{"compound": "aqueous [Te(C4H3O6)(OH)4]⁻", "system": "octahedral, singlet, ligand bound by 2 alcohol O, protonated at carboxyl O; ligand, in any protonation state: L-tartrate", "method": "ωB97M-V/SMD//B3LYP-D4 with no outer waters", "lowest Wiberg bond order from Te to the ligand's alcohol O": 0.54, "highest Wiberg bond order from Te to the ligand's alcohol O": 0.55, "smallest WBI between Te and coordinated OH⁻": 0.55, "WBI_max(Te–OH)": 0.67}